DFT results

We ran DFT (r2SCAN) on MoBe2C2 (P63/mmc) (temperature: 300) (remark: without scattering by electrons) and found that its κL along the highest-κ direction at 300 K (r2SCAN, BTE) is 77.41 W/m·K, its isotropic average of the lattice thermal conductivity tensor at 300 K without isotopic disorder (phonon Boltzmann equation, r2SCAN meta-GGA) is 76.63 W/m·K, its a-axis lattice thermal conductivity at 300 K (r2SCAN, phonon BTE) is 77.41 W/m·K, its lattice contribution to the thermal conductivity along b at 300 K (Boltzmann transport, r2SCAN meta-GGA) is 77.41 W/m·K and its lattice thermal conductivity along the c axis at 300 K (BTE, r2SCAN) is 42.47 W/m·K.
We ran DFT (r2SCAN) on ScZn₂NaO₄ (R-3m, no. 166) (temperature: 300) and found that its κL along the highest-κ direction at 300 K (r2SCAN, BTE) is 15.88 W/m·K, its isotropic average of the lattice thermal conductivity tensor at 300 K without isotopic disorder (phonon Boltzmann equation, r2SCAN meta-GGA) is 13.20 W/m·K, its 4ph scattering rate Γ_4ph normalised by the total rate for heat-carrying modes at 300 K (BTE with r2SCAN force constants) is 7.9 %, its thermal-conductivity-weighted median phonon mean free path at 300 K from r2SCAN BTE calculations is 24.3 nm, its a-axis lattice thermal conductivity at 300 K (r2SCAN, phonon BTE) is 15.88 W/m·K and its lattice contribution to the thermal conductivity along b at 300 K (Boltzmann transport, r2SCAN meta-GGA) is 15.88 W/m·K.